First-principles data

compound; symmetry; system; functional; remark; result
rock-salt PbSe; Fm-3m; interstitial Al; HSE06; -; distance from the Al atom to its nearest neighbour, Se (charge +3) 2.41 Å
Al interstitial inside the layer of free-standing monolayer 2H-MoSe2; -; -; HSE06; "the same atoms are lower as another defect; such sites, shapes and spins missed their lab check"; "distance from the Al atom to its nearest neighbour, Se (charge +1) 2.34 Å; Bader charge of the Al atom (charge +1) 2.05 e; net spin moment (charge 0) 1 μB; distance from the Al atom to its nearest neighbour, Se (charge 0) 2.34 Å; Bader charge of the Al atom (charge 0) 2.05 e; net spin moment (charge -1) 0.0 μB"